DFT results

tetragonal CdGe2MgP4 in I-4, tetragonal by HSE -> lattice thermal conductivity (LTC) along the highest-LTC direction, HSE06-BTE, 300 K 14.91 W m⁻¹ K⁻¹
monoclinic Pb7Mn4O15 (lead manganese oxide) in Pc, monoclinic by r²SCAN+U (remark: the magnetic order is undecided) -> net magnetization 0.5 μ_B/atom